Task: estimate the r2SCAN meta-GGA result for MgIrGa5 intermetallic in P4/mmm, tetragonal.
Answer: spectral width of the indefinite-permittivity range 0.00 eV and ⟨ε2^inter⟩ (800–2500 nm) 41

Task: estimate the r2SCAN meta-GGA result for AgNi2Se3 in P-3m1 (remark: metallic, and in good metals electrons carry most of the heat).
Answer: Pugh's ductility index (B/G) 2.78, longitudinal speed of sound 3.71 km/s, transverse wave speed cT 1.83 km/s, Debye velocity 2.05 km/s, θD 231 K and minimum lattice contribution to the thermal conductivity 0.59 W/(m·K)